Q: What does r2SCAN+rVV10 give for Ca2AuP in R-3m, rhombohedral?
A: The electron effective mass is 0.24 electron masses.